[DFT-r2SCAN] La5Ge3P [P63/mcm]: cell volume per atom = 29.3 Å³ per atom